First-principles data

gaseous Pt(CO)2(SMe2)⁻, doublet, anion of: dicarbonyl(dimethyl sulfide)platinum | ωB97X-D3(BJ) | shortest Pt–C bond length (central atom to ligand) 1.880 Å | maximum Pt–C distance (central atom to ligand) 1.887 Å | platinum–sulfur distance 2.406 Å | carbon–platinum–carbon angle 141 deg | min ∠C-Pt-S 106 deg | maximum C–Pt–S valence angle 113 deg
gaseous Pt(C2H4)(CO)2, name: dicarbonyl(ethylene)platinum | ωB97X-D3(BJ) | shortest Pt–C bond length (central atom to ligand) 1.938 Å | maximum Pt–C distance (central atom to ligand) 2.127 Å | carbon–platinum–carbon angle 109 deg | smallest C-Pt-C2H4 angle 125 degrees | largest C-Pt-C2H4 angle 126 degrees
gaseous Pt(CO)2(CNMe)⁺, doublet, cation of: dicarbonyl(methyl isocyanide)platinum | ωB97X-D3(BJ) | shortest Pt–C bond length (central atom to ligand) 1.970 Å | maximum Pt–C distance (central atom to ligand) 2.018 Å | θ_min(C–Pt–C) 98 deg | widest C–Pt–C angle 164 deg
gaseous Pt(C2H4)(CO)2⁺, doublet, cation of: dicarbonyl(ethylene)platinum | ωB97X-D3(BJ) | shortest Pt–C bond length (central atom to ligand) 1.968 Å | maximum Pt–C distance (central atom to ligand) 2.271 Å | carbon–platinum–carbon angle 97 deg | smallest C-Pt-C2H4 angle 104 degrees | largest C-Pt-C2H4 angle 159 degrees